Calculated properties

crystal	symmetry	method	remark	result
Pb$_{3}$GeTeSSe$_{2}$	C2/m	WC	-	computed smallest direct gap 0.412 eV
tin telluride (Sn$_{3}$Te$_{4}$)	C2/m	DFT (PBEsol)	without LO-TO splitting	highest zone-center phonon 155 cm⁻¹
BaScSiF	P4/nmm	vdW-DF3-opt2	-	computed smallest direct gap 0.542 eV
vanadium gold aluminum germanide (V$_{4}$AuAlGe$_{2}$)	P-6m2	TPSS	doubtful: it includes the strain energy of another functional's geometry	formation energy 0.0 eV per atom